Computed values

shorted FeCAP made of (001)-oriented Pca21 Hf0.5Zr0.5O2 and (111)-oriented, carbon-terminated TiC electrodes, 8 cation planes thick, ordered alloy, rock-salt TiC strained to fit the film, single domain, polarization counted from cubic fluorite by LDA on r2SCAN+rVV10 geometries (remark: not checked against measurements; an electrode reconstructed; an interface reacted) → out-of-plane electric field in the film (negative if it opposes the polarization) 2.7 MV/cm
shorted FeCAP made of (001)-oriented Pca21 Hf0.5Zr0.5O2 and Mo(110) electrodes, 8 cation planes, ordered alloy film, bcc Mo strained in-plane to the film, monodomain with abrupt interfaces, P from cubic fluorite, top electrode's first atomic layer swapped entirely for Ta, up-polarized (toward the top interface) by PBEsol on r2SCAN+rVV10 geometries (remark: not checked against measurements) → out-of-plane electric field in the film (negative if it opposes the polarization) -1.7 MV/cm
shorted FeCAP made of (001)-oriented Pca21 HfO2 and (111)-oriented, titanium-terminated TiN electrodes, 8 cation planes thick, rock-salt TiN strained to fit the film, abrupt single-domain model, polarization counted from cubic fluorite, with 1/2 O added for each outermost cation at its top interface, polarized toward the top interface by r2SCAN+rVV10 (remark: not checked against measurements) → out-of-plane electric field in the film (negative if it opposes the polarization) -1.2 MV/cm
shorted FeCAP made of (001)-oriented Pca21 Hf0.5Zr0.5O2 and Al(110) electrodes, idealized single-domain stack with sharp interfaces, ordered alloy film of 8 cation planes, its in-plane lattice imposed on cubic close-packed Al, polarization taken as the change from cubic fluorite by RPBE on r2SCAN+rVV10 geometries (remark: not checked against measurements; the electrode is strained by up to 6.9%; an electrode reconstructed) → out-of-plane electric field in the film (negative if it opposes the polarization) 2.3 MV/cm
shorted FeCAP made of (001)-oriented Pca21 Hf0.5Zr0.5O2 and W(110) electrodes, d = 8 cation planes, ordered, bcc W strained to the film, ideal abrupt interfaces, one domain, P counted from cubic fluorite, top interface with Nb in place of all outermost cations and 1/2 extra O per outermost cation, polarized away from the top interface by LDA on r2SCAN+rVV10 geometries (remark: not checked against measurements) → out-of-plane electric field in the film (negative if it opposes the polarization) 1.3 MV/cm
shorted FeCAP made of (001)-oriented Pca21 HfO2 and Mo(110) electrodes, 8 cation planes thick, bcc Mo strained to fit the film, abrupt single-domain model, polarization counted from cubic fluorite, with 1/2 O removed for each outermost cation at its top interface, polarized away from the top interface by RPBE on r2SCAN+rVV10 geometries (remark: not checked against measurements) → out-of-plane electric field in the film (negative if it opposes the polarization) 4.3 MV/cm
a shorted capacitor of wurtzite Zn0.67Mg0.33O (0001) between C-ended TaC(111) electrodes, 8 cation planes thick, ordered alloy with zigzag chains of the rarer cation, rock-salt TaC strained to fit the film, abrupt single-domain model by PBEsol on r2SCAN+rVV10 geometries (remark: not checked against measurements; a band edge is near the Fermi level in r2SCAN+rVV10, so carriers may spill into the film) → out-of-plane electric field in the film (negative if it opposes the polarization) 9.3 MV/cm
shorted FeCAP made of (001)-oriented Pca21 Hf0.5Zr0.5O2 and (111)-oriented, titanium-terminated TiN electrodes, 8 cation planes thick, ordered alloy, rock-salt TiN strained to fit the film, abrupt single-domain model, polarization counted from cubic fluorite, with W in place of all the outermost cations and 1 O added for each outermost cation at its top interface, polarized away from the top interface by r2SCAN+rVV10 (remark: not checked against measurements; the film became distorted at an interface) → out-of-plane electric field in the film (negative if it opposes the polarization) -10.3 MV/cm
monoclinic-phase (P21/c) ZrO2 (001) capacitor with shorted Ta-terminated TaN(111) top and bottom electrodes, 8 cation planes thick, clamped to the polar phase's lattice, twofold axis a along the polar phase's long axis, rock-salt TaN strained to fit the film, abrupt single-domain model by LDA on r2SCAN+rVV10 geometries (remark: not checked against measurements; a band edge may be pinned at the Fermi level) → out-of-plane electric field in the film (magnitude) 0.0 MV/cm
tetragonal (P4mm) BaTiO3(001) sandwiched between short-circuited Pt(001) electrodes, TiO2-terminated film, 17 cation planes, fcc Pt electrodes clamped to the film lattice, abrupt monodomain model, top interface with a full layer of Nb on the outermost cation sites, polarization pointing into the top interface by PBEsol on r2SCAN+rVV10 geometries (remark: not checked against measurements; a band edge may be pinned at the Fermi level) → out-of-plane electric field in the film (negative if it opposes the polarization) 0.6 MV/cm
RuAl(110)/Pca2_1-Hf0.5Zr0.5O2(001)/RuAl(110) heterostructure under short-circuit boundary conditions, 8 cation planes thick, ordered alloy, CsCl-type RuAl strained to fit the film, abrupt single-domain model, polarization counted from cubic fluorite, with 1 O added for each outermost cation at its top interface, polarized away from the top interface by LDA on r2SCAN+rVV10 geometries (remark: not checked against measurements; an electrode reconstructed) → out-of-plane electric field in the film (negative if it opposes the polarization) 0.4 MV/cm
ferroelectric orthorhombic (Pca2_1) Hf0.5Zr0.5O2(001) sandwiched between short-circuited Si-terminated CoSi2(001) electrodes, 8 cation planes thick, ordered alloy, fluorite-type CoSi2 strained to fit the film, abrupt single-domain model, polarization counted from cubic fluorite, with 1/2 O removed and 1/2 N added for each outermost cation at its top interface, polarized toward the top interface by LDA on r2SCAN+rVV10 geometries (remark: not checked against measurements; the electrode is strained by up to 5.1%) → out-of-plane electric field in the film (negative if it opposes the polarization) 2.5 MV/cm
shorted FeCAP made of (001)-oriented Pca21 ZrO2 and (111)-oriented, tantalum-terminated TaC electrodes, monodomain film of 8 cation layers, rocksalt TaC electrodes strained to the film lattice, sharp interfaces, P relative to cubic fluorite by PBEsol on r2SCAN+rVV10 geometries (remark: not checked against measurements) → out-of-plane electric field in the film (negative if it opposes the polarization) 4.1 MV/cm
ferroelectric orthorhombic (Pca2_1) Hf0.5Zr0.5O2(111) sandwiched between short-circuited Pt(111) electrodes, 6 cation planes thick, ordered alloy, fcc Pt strained to fit the film, abrupt single-domain model, polarization counted from cubic fluorite, with 1/2 O removed and 1/2 N added for each outermost cation at its top interface, polarized away from the top interface by RPBE on r2SCAN+rVV10 geometries (remark: not checked against measurements) → out-of-plane electric field in the film (negative if it opposes the polarization) 1.6 MV/cm
Rh(111)/w-Al0.86B0.14N(0001)/Rh(111) capacitor in short circuit, 8 cation layers thick, ordered alloy with minority cations in zigzag chains, fcc Rh strained to match the film, abrupt interfaces, single domain by r2SCAN+rVV10 (remark: not checked against measurements) → out-of-plane electric field in the film (negative if it opposes the polarization) -5.3 MV/cm
short-circuited IrAl/KNbO3/IrAl (001) heterostructure with Ir-terminated IrAl and with KNbO3 in the tetragonal P4mm phase, 16 cation planes, NbO2/KO terminated (bottom/top), CsCl-type IrAl electrodes strained to the film, abrupt monodomain model, P pointing toward the top interface by RPBE on r2SCAN+rVV10 geometries (remark: not checked against measurements; the electrode is strained by up to 6.1%; sensitive to the k-mesh; carriers spilled into the film in r2SCAN+rVV10, so barriers and fields reflect a pinned band edge, not the interface) → out-of-plane electric field in the film (negative if it opposes the polarization) -1.3 MV/cm